Calculated properties

We ran r2SCAN+rVV10 on N-doped antipolar Pbca Hf0.5Zr0.5O2 (6.25% of anion sites) with charge-compensating vacancies on 3.12% of the O sites (stress-free, one quasi-random Hf16Zr16O58N4 cell) and found that its CN_eff(N) is 3.7 and its d_mean(N), bond length is 2.158 Å.
When an unsupported 6-cation-layer (100) slab cleaved from ferroelectric o-HfO2 (Pca21) (polar axis c, 1×2 cell, bare, doped with 1 Ti for Hf per 51 Å² cell, dopants in the middle layers) is calculated with r2SCAN+rVV10 (remark: not checked against measurements; the doped film is only metastable), the energy of solution of rutile TiO2 with formation of monoclinic HfO2 is 0.130 eV per Ti and the vacuum-level step change abs(ΔE_vac(doped) − ΔE_vac(undoped)) is 0.10 eV.
When SiH3CH3 on Ni/Si-terminated NiSi(111) is calculated with detailed balance with unit sticking on rev-vdW-DF2 (remark: this method missed its lab check on binding energies), the log10 k_des(200 °C) in s⁻¹ is 11.1, the log10 k_des(300 °C) in s⁻¹ is 11.7 and the log10 k_des(400 °C) in s⁻¹ is 12.0.
We ran ωB97M-V//ωB97X-D3(BJ) on the gas-phase dissociation BH3(NHMe2)⁺ → BH3⁺ + HNMe2 (remark: not checked against measurements) and found that its dissociation energy D_0 is 4.52 eV.
When the exchange reaction Al(CH3)2Cl(g) + AlH3(g) → AlH(CH3)2(g) + AlH2Cl(g) is calculated with ωB97X-D3(BJ), the bond length r(Al–Cl) (reactant 1, reacting bond) is 2.11 Å, the Mayer bond order of the reacting Al-Cl bond in the first reactant is 1.14, the Hirshfeld partial charge on the Al atom of the first reactant is 0.58 e, the reacting Al-H bond distance in reactant 2 is 1.59 Å, the Al–H Mayer bond order in the second reactant (reacting bond) is 0.95 and the Hirshfeld atomic charge q(Al) in the second reactant is 0.49 e.
We ran ωB97M-V//ωB97X-D3(BJ) on ion-pair production in the gas phase (e + NCl2Br → NClBr⁺ + Cl⁻ + e) (remark: not checked against measurements) and found that its thermodynamic energy threshold E_thr at 0 K is 7.76 eV.
We ran PBEsol on the band of the rock of CH3 bonded to N (mixed with the antisymmetric N-C stretch of CH3 bonded to N; the 4th highest in wavenumber of 4 such; one mode per cell) at the reacting site after the step O-H* + O-Hf(C5H5)(NMe2)2* → (O)2Hf(C5H5)(NMe2)* + HNMe2 (earlier: HfCp(NMe2)3 binds at O-H and loses NMe2 as HNMe2) on amorphous SiO2 with 4.1 OH per nm² (1.5 nm² cell) (remark: not checked against measurements; one small patch, and a learned potential made the glass; the product may have lower forms; rough, from few k-points) and found that its total in-plane IR intensity per cell (both components added) is 7.4 km/mol.
When the reaction Hf(C2H5)2* + F* + C2H6(g) → Hf(C2H5)3* + HF(g) at a top Hf atom (originally bonded to already come out onto the surface, 6.3 Å from its site, and has 6 F) on m-HfO2(-111) fluorinated to 18.3 F per nm² (in a rebuilt form of the surface, 1.31 nm² cell) is calculated with RPBE//r2SCAN+rVV10 (remark: not checked against measurements; the surface has many rebuilt forms, and lower ones may exist; the surface is metastable, as it has a lower form), the reaction energy of the ligand's uptake is 2.79 eV.
We ran rev-vdW-DF2 on free-standing 2H-WS2 monolayer with Ru at the W site (remark: a lower bound, as the guest's own compounds aren't counted; not checked against measurements) and found that its formation energy E_f of the neutral defect in the W-rich limit, relative to hcp Ru is 2.85 eV and its formation energy E_f of the neutral defect in the S-rich limit, relative to hcp Ru is 0.36 eV.
We ran r2SCAN+rVV10 on Cu(111) with adsorbed SiH2Cl2 and no other surface species or termination layer (coverage 1.14 per nm², intact) and found that its surface distortion energy is 0.05 eV, its adsorbate preparation energy is 1.50 eV, its interaction energy of the deformed adsorbate and surface is -2.32 eV, its change in nonlocal dispersion energy on adsorption is -0.41 eV, its change in zero-point energy upon adsorption is -0.06 eV and its ω_max of the adsorbate (harmonic) is 1490 cm^-1.
When the initial complex formed between Ga(CH3)3 and H2O2 in the gas phase before protolytic cleavage to Ga(CH3)2(OOH) and CH4 (singlet) is calculated with PBE0-D3(BJ)//ωB97X-D3(BJ) (remark: not checked against measurements), the H(298 K) − ΣH(free reactants, 298 K) is -38.7 kJ mol⁻¹.
When the In_Al defect in ordered Sc0.125Al0.875N [#8] (an ordered alloy, on the 2a site with 4 N neighbours at a mean 1.91 Å, with the pure elements as reservoirs) is calculated with r2SCAN with HSE06 band edges (remark: not checked against measurements), the defect formation enthalpy with the Fermi energy at midgap is 3.33 eV and the q minimizing the formation energy E_f(q) at E_F = E_g/2 above the VBM is 0.00 e.
When the 28 Ga atoms in a-In–Ga–Zn–O with cation ratio In:Ga:Zn = 2:2:1 (defect-free, quenched sample 1) is calculated with r2SCAN with semicore states (remark: such values missed their lab check; a learned potential made the glass), the overall mean magnitude of the ⁷¹Ga NMR quadrupolar coupling C_Q is 18.2 MHz, the mean absolute value of C_Q (eQV_zz/h) for ⁷¹Ga in the 21 GaO4 units is 18.0 MHz and the mean absolute value of C_Q (eQV_zz/h) for ⁷¹Ga in the 7 GaO5 units is 19.0 MHz.
We ran HSE06 on r2SCAN geometries on an In atom (neighbours O at 2.05, 2.13, 2.19, 2.24 and 2.36 Å; H at 1.91 Å; nearest metal Ga at 3.06 Å; 1.91 Å from the defect) at an O vacancy holding two H (charge 0; as two H on metals; the missing O was bonded to 3 In and 1 Zn; nearest metals In at 2.0 Å, In at 2.2 Å, In at 2.3 Å, Zn at 3.1 Å and Ga at 3.6 Å) in a-In–Ga–Zn–O with cation ratio In:Ga:Zn = 2:1:1 (remark: such values missed their lab check, which had only other elements; a learned potential made the glass) and found that its QCC C_Q for In-115 is 249 MHz and its asymmetry η_Q of the quadrupole coupling tensor is 0.82.
When the V_Mo-Cu_Mo associate in molybdenum [#229] (in the lowest form on its migration path) is calculated with PBEsol (remark: this method missed its lab check), the relaxation volume is -8.9 Å3.
We ran B2GP-PLYP-D3(BJ)//ωB97X-D3(BJ) on the I-loss channel forming CClBr2⁻ in DEA to gaseous CClBr2I (remark: not checked against measurements) and found that its thermodynamic energy threshold E_thr at 0 K is -0.50 eV.
When single Mo atom on suspended pristine single-layer 1H-MoS2, 4% biaxial tension applied is calculated with HSE06+rVV10 on r2SCAN+rVV10 geometries (remark: not checked against measurements; may not be converged; assumes that the spin changes freely), the through-plane migration barrier across the sheet from the deepest site is 1.49 eV.
We ran PBEsol on SrHfO3 perovskite ((001) film at +2% biaxial strain, space group Pnma, pseudocubic axes a ≤ b, single domain at 0 K and fixed strain) (remark: not checked against measurements) and found that its lowest principal static dielectric constant is 28.3, its second-largest eigenvalue of the total (electronic + ionic) dielectric tensor is 35.2 and its largest principal component of the total (electronic + ionic) static dielectric tensor is 49.4.
We ran HSE06 on the O_i defect in IGZO [#10] (Ga and Zn ordered in rows, charge +1, spin 1/2, about Cs symmetry, nucleus: In with 6 O at 2.09 to 2.27 Å, 2.99 Å from the atom with the most spin, mean of 2 alike) (remark: the state is in doubt) and found that its ¹¹⁵In nuclear quadrupole coupling constant is 189 MHz, its asymmetry of the EFG tensor is 0.67, its net spin within the atom's Voronoi cell is 0.004 electrons, its s-projected spin magnetization within the atom's PAW sphere is -0.002 electrons, its atomic p spin population ρ_p (PAW sphere) is 0.001 electrons and its d-projected spin magnetization within the atom's PAW sphere is 0.007 electrons.
We ran HSE06 on r2SCAN geometries on an O atom (bonded to 3 In and 1 Zn; 2.83 Å from the defect) at an O vacancy (charge +2; the missing O was bonded to 2 In and 2 Zn; nearest metals Zn at 2.3 Å, In at 2.5 Å, In at 2.7 Å, Zn at 3.1 Å and Zn at 3.2 Å) in amorphous In-Zn oxide (In:Zn = 1:1) (remark: such values missed their lab check; a learned potential made the glass) and found that its ¹⁷O C_Q is 2.36 MHz.
When the reaction CNC(CH2)NC* → CH2CNC* + CN* on Ni(111) is calculated with harmonic transition-state theory on optB88-vdW//rev-vdW-DF2 (remark: the same calculation in rev-vdW-DF2 missed its lab check on barriers), the log10 of the forward rate constant in s⁻¹ at 200 °C is -2.1, the log10 of the forward rate constant in s⁻¹ at 300 °C is 0.6, the log10 of the forward rate constant in s⁻¹ at 400 °C is 2.4 and the log10 of the reverse rate constant in s⁻¹ at 300 °C, per site at unit coverages is 7.2.
When the gas-phase reaction [NbH5]2 → 2 NbH5 is calculated with ωB97M-V//PBE0-D3(BJ) in PySCF (remark: not checked against measurements; unsure, as CCSD(T) disagrees), the reaction enthalpy for dissociation at 298 K is 266.3 kJ mol⁻¹.
When the reaction [C5H7O2]* + Mo(PhEt)2 → [C5H7O2]Mo(PhEt)* + PhEt (Mo(PhEt)2 = bis(ethylbenzene)molybdenum) at a full inhibitor layer of acetylacetone (enol) (bound by Hacac + NH2* → C5H7O2* + NH3; 3.4 per nm²), less one molecule per cell, on amorphous Si3N4 with 4.3 NH2 and 4.3 NH per 100 Å² of surface (1.16 nm² cell, gas at 10 Pa) is calculated with transition-state theory on r2SCAN+rVV10 (remark: not checked against measurements; crowded by its periodic images; from a constrained structure, not a true saddle; its edge-sharing tetrahedra may be unusually reactive; one patch of a glass that a learned potential made; the slab has a lower form; the top may be a constrained point on the way into the layer; with estimated vibrations), the log10(r_net / s⁻¹) per site at 150 °C, competing reactions neglected is -9.4, the log10(r_net / s⁻¹) per site at 250 °C, competing reactions neglected is -8.2 and the log10(r_net / s⁻¹) per site at 350 °C, competing reactions neglected is -7.3.
We ran r2SCAN + Boltzmann transport with a constant mean free path on perovskite-type ScRh3B (r2SCAN structure) (remark: this method missed its lab check) and found that its normal Hall coefficient at 295 K (low field, negative for n-type conduction) is 1.22 ×10⁻¹⁰ m³/C.
We ran r2SCAN+rVV10 on Mg (single atom) / free-standing pristine 1L GaSe (where it lands) and found that its QTAIM charge of Mg is 0.21 e, its Hirshfeld spin population of Mg, N↑ − N↓ is 0.00 Bohr magnetons, its total magnetization is 0 Bohr magnetons and its minimum Mg–Se separation is 3.58 Å.
We ran r2SCAN+rVV10 on one H2 molecule on free-standing monolayer h-BN with a six-atom hole (one ring) whose 6 rim atoms each carry one H (in its physisorption well) and found that its distance between the closest pair of molecule H and sheet B atoms is 3.34 Å, its H-H bond length in the molecule is 0.744 Å, its maximum displacement d_max of any atom in the sheet is 0.31 Å and its total spin moment M_s is 0.00 Bohr magnetons.
When the etch step (*Si)2(*SiH)Si(OH) + H2O(g) + H2O(g) → (*Si)(*SiH)Si(OH)2 + *SiH + H2O(g) (H2O breaking the Si-Si back bond, with a second H2O as the proton's relay) on Si(100)-(2×1):H,OH in which every dimer carries one OH and one H and every OH sits on the same side of the row (1.18 nm² cell) is calculated with transition-state theory on ωB97M-V//r2SCAN+rVV10 (remark: r2SCAN+rVV10 missed its lab check on barriers; a higher saddle may lie on the way), the base-10 logarithm of the forward rate constant in s⁻¹ at 25 °C, with the adsorbed state as the initial state is -16.4, the base-10 logarithm of the forward rate constant in s⁻¹ at 250 °C, with the adsorbed state as the initial state is -4.4 and the base-10 logarithm of the forward rate constant in s⁻¹ at 600 °C, with the adsorbed state as the initial state is 2.1.
When a surface Hf atom (bonded to 6 O, and to O of the adsorbate; 3.3 Å below the adsorbate-free surface's top heavy atom) beside intact adsorbed benzaldehyde on non-crystalline HfO2 carrying 6.7 OH per nm² of surface (coverage 0.84 per nm²) is calculated with PBEsol ΔSCF on r2SCAN+rVV10 geometries (remark: its lab check passed, but had no case like this; one small patch, and a learned potential made the glass; less sure for a transition metal in a compound), the hafnium 4f7/2 core-electron binding energy shift (ΔCEBE) from the same level in the substrate is 0.25 eV.
We ran r2SCAN+rVV10 on tetragonal P42/nmc Hf0.5Zr0.5O2 with Mg substituting 3.12% of the cation sites and charge-compensating vacancies on 1.56% of the O sites (clamped to the polar phase's (111) plane at -3% biaxial strain, in its own lowest orientation, one quasi-random Zr16Hf15MgO63 cell) (remark: the tetragonal cell is distorted, and is tetragonal only on average) and found that its cell volume normalized per cation site is 33.94 Å3 and its average biaxial film stress σ_f (compressive negative) is -0.5 GPa.
We ran rev-vdW-DF2 on an ordered monolayer of the carboxylic acid C5H10O2 (R-COOH → RCOO* + ½ H2, R = butyl) on bare (110)-oriented tantalum surface (4.35 molecules per nm², 1 per cell) (remark: not checked against measurements; a carboxylate has bent over, and binds through its carbon too) and found that its per-molecule reaction energy ΔE_r (from the uncoated surface and gaseous reactant, ΔE_r < 0 favorable) is -3.57 eV and its ΔE_rxn per unit area (vs uncoated surface + gas, negative if exothermic) is -15.5 eV/nm².
When atomic phosphorus adsorbed on the Al–Ir-terminated (110) surface of IrAl (2.0 P atoms/nm², most stable site) is calculated with rev-vdW-DF2, the signed vertical distance of P above the clean slab's top atoms is 1.64 Å, the P–Ir nearest-neighbour distance is 2.30 Å, the P–Al nearest-neighbour distance is 2.80 Å and the Bader net atomic charge Q(P) is -0.08 e.
We ran ωB97X-D3(BJ) on gaseous ZrCl3Br⁺ (doublet, cation of: bromotrichlorozirconium) and found that its length of the shortest bond between central Zr and ligand Cl is 2.263 Å, its max. central atom-ligand distance d(Zr-Cl) is 2.355 Å, its zirconium–bromine distance is 2.580 Å, its minimum bond angle θ(Br–Zr–Cl) is 70 degrees, its largest angle subtended at Zr by Br and Cl is 115 degrees and its smallest Cl–Zr–Cl valence angle is 115 degrees.